At the HISS level, CdSiN$_{2}$ (space group Pna2$_{1}$, #33) shows a computed band gap of 3.60 eV.